With r²SCAN, we obtain for Ti$_{Si}$ in β-silicon nitride (charge 0, atom: N with 3 Si at 1.75 Å, 3.0 Å from the defect) a net Bader charge on N in the ground state of -2.31 e and a Δq$_{Bader}$(N) relative to the pristine bulk of 0.00 e.